Calculated properties

When a (100)-oriented monoclinic La₈AgSn₂ surface [C2/m] (9.4 Å film) is calculated with PET-MAD-S 1.6 (machine-learned potential), the surface energy is 0.86 J m-2.
We ran PET-MAD-S 1.6 (machine-learned potential) on a neutral Ta-site vacancy (VTa) (site 3 of 3) in hexagonal Ta₅As₂P₃ [P6̄m2] (30-atom cell, from the pure elements) and found that its formation energy E_f is 2.32 eV.
We ran DFT-PBEsol on a (001)-oriented monoclinic W₄Mo₃ surface [C2/m] (15.6 Å film) and found that its surface energy is 4.07 J m-2.
We ran DFT-HSE06 on orthorhombic Pt₃Ag₇ [Pmm2] and found that its density of electronic states g(E) within roughly 0.2 eV on either side of the Fermi level is 0.379 states/eV per atom.
When the (110) surface of Ta2Mo [I4/mmm] (6.8 Å film) is calculated with EAM (force field), the surface energy is 2.07 J m-2.
We ran DFT-r2SCAN on a P substitutional on N (PN) (site 3 of 4) in hexagonal Ta₂Nb₅N₇ [P6̄m2] (4.76% P) and found that its unit cell dimension a is 2.971 Å, its c lattice constant is 20.30 Å, its average bond length at the dopant site (6 nearest neighbors) is 2.360 Å and its relative variation of the volume per atom is 2.248 %.
We ran DFT-PBEsol on a (100)-oriented tetragonal LaNiGa₃ surface [I4̄m2] (8.4 Å film) and found that its surface energy is 1.19 J m-2.
When a neutral Ni-site vacancy (VNi) in tetragonal Pd₃NiSe₄ [P4₂/m] (32-atom cell, from the pure elements) is calculated with SevenNet-l3i5 (machine-learned potential), the formation energy E_f is 0.94 eV.
We ran DFT-r2SCAN on a Se substitutional on P (SeP) in tetragonal CaNi₄AsP₂ [P4/mmm] (1 in 8) and found that its energy of substitution is 0.62 eV.
We ran DFT-r2SCAN on a neutral Nb-site vacancy (VNb) (8-fold site) in tetragonal Ta₃Nb₄Fe [P4/mmm] (32-atom cell) and found that its density of electronic states g(E) within roughly 0.4 eV on either side of the Fermi level is 1.071 states/eV per atom, its degree of spin polarisation around E_F is 1.39 % and its maximum site-projected spin moment is 2.111 μ_B.
We ran DFT-HSE06 on a (100)-oriented tetragonal Sr₂CuCrO₃S surface [P4/nmm] (3.9 Å film) and found that its EA is 1.30 eV.
When a P substitutional on As (PAs) in rhombohedral La₂AsSb [R3̄m] (1 in 7) is calculated with DFT-r2SCAN, the unit cell dimension a is 4.491 Å, the c lattice constant is 22.16 Å, the average bond length at the dopant site (6 nearest neighbors) is 3.089 Å and the relative variation of the volume per atom is -0.446 %.
When trigonal HfSnSe₄ [P3̄m1] is calculated with r2SCAN+D3(BJ), the calculated widest band gap in the vicinity of the Fermi level is 0.765 eV and the calculated gap between the highest occupied and lowest unoccupied levels is 0.765 eV.
When a (100)-oriented tetragonal Zr₂PdAl₂ surface [P4/mbm] (16.2 Å film) is calculated with HSE12 (remark: doubtful: it includes the strain energy of another functional's geometry), the surface energy is 2.06 J m-2.
When a neutral In-site vacancy (VIn) (next to 1 In and 3 Te) in monoclinic InGaSTe [Pm] (32-atom cell, from the pure elements) is calculated with PBEsol+D3(BJ) (remark: doubtful: it includes the strain energy of another functional's geometry), the formation energy E_f is 2.47 eV.
We ran DFT-PBEsol on Fe substituting for Co (next to 5 Co, 2 Nb and 6 Ti) in Ti5NbCo6 [C2/m] (1 in 12) (remark: doubtful: it relaxed to a cell whose proportions differ from the given one's by over 8%) and found that its energy of substitution is 0.19 eV.
We ran DFT-HSE06 on a neutral Mo-site vacancy (VMo) in orthorhombic WMoRu₄Ir₂ [Amm2] (32-atom cell) and found that its density of electronic states g(E) within roughly 0.4 eV on either side of the Fermi level is 0.555 states/eV per atom.
We ran DFT-r2SCAN on a P substitutional on Se (PSe) in tetragonal BiSeO [I4/mmm] (1 in 10) and found that its calculated widest band gap in the vicinity of the Fermi level is 0.355 eV and its calculated gap between the highest occupied and lowest unoccupied levels is 0.000 eV.
When a neutral Rb-site vacancy (VRb) (4-fold site) in tetragonal Rb₃NiO₂ [P4₁2₁2] (24-atom cell) is calculated with DFT-r2SCAN, the mean outward NN displacement Δr around the defect is 0.047 Å and the largest displacement magnitude among host-lattice atoms is 3.150 Å.
When a (100)-oriented tetragonal ZrTiAg surface [I4mm] (9.3 Å film) is calculated with DFT-HSE06, the density of electronic states g(E) within roughly 0.2 eV on either side of the Fermi level is 0.605 states/eV per atom.
When monoclinic Pd₃NiSiGe₃ [Pm] is calculated with DFT-PBEsol, the density of electronic states g(E) within roughly 0.4 eV on either side of the Fermi level is 0.304 states/eV per atom and the energy of mixing ΔE_mix (reference states: Pd₃NiGe₄ and Pd₃NiSi₄, both in space group Pm) is 3.028 meV per atom.
When the (10-10) surface of Ag5Cu4 [P31m] (16.5 Å film) is calculated with r2SCAN+D3(BJ), the surface energy is 1.56 J m-2.
When a Cd substitutional on Na (CdNa) in hexagonal Cs₂NaGaF₆ (1 in 4) is calculated with DFT-r2SCAN, the unit cell dimension a is 6.271 Å, the c lattice constant is 30.67 Å, the average bond length at the dopant site (6 nearest neighbors) is 2.464 Å and the relative variation of the volume per atom is 3.123 %.
We ran DFT-r2SCAN on a (100)-oriented tetragonal HfRuNiSi₂ surface [I4̄m2] (5.7 Å film) and found that its density of electronic states g(E) within roughly 0.2 eV on either side of the Fermi level is 0.728 states/eV per atom.
We ran rev-vdW-DF2 on tetragonal SrNiSn₃ [I4mm] and found that its density of electronic states g(E) within roughly 0.4 eV on either side of the Fermi level is 0.361 states/eV per atom.
When cubic RhAl₂ [Fm3̄m] is calculated with MACE-MPA-0 (machine-learned potential), the polycrystalline longitudinal sound velocity is 5.720 km s⁻¹, the transverse acoustic velocity v_T in polycrystalline form is 2.709 km s⁻¹ and the Debye temperature derived from elastic moduli is 354.0 K.
We ran DFT-PBEsol on a neutral P vacancy (5-fold site) in Y2Ni4CuP3 [P-4m2] (40-atom cell) and found that its density of electronic states g(E) within roughly 0.4 eV on either side of the Fermi level is 0.554 states/eV per atom.
We ran HISS on the (110) surface of Ag2GeTe3 [Cmc21] (19.8 Å film) and found that its ionization potential is 5.68 eV.
When Mn3BeSe4 [P-43m] is calculated with SevenNet-l3i5 (machine-learned potential) (remark: not the ground state), the mean atomic volume is 23.9 Å^3/atom.
We ran SG4 on a (110)-oriented tetragonal Mg₂NbPd₃ surface [P4/mmm] (10.3 Å film) (remark: doubtful: it includes the strain energy of another functional's geometry) and found that its surface energy is 1.67 J m-2.
When hexagonal Sc₃Pt₂Ag₃ [P6̄2m] is calculated with DFT-HSE06 (remark: doubtful: it includes the strain energy of another functional's geometry), the ΔE_f is -0.79 eV/atom.
When a neutral Pd antisite on the Bi site (PdBi) in rhombohedral Ca₂Pd₃Bi [R3̄m] (24-atom cell) is calculated with DFT-HSE06, the density of electronic states g(E) within roughly 0.4 eV on either side of the Fermi level is 0.310 states/eV per atom.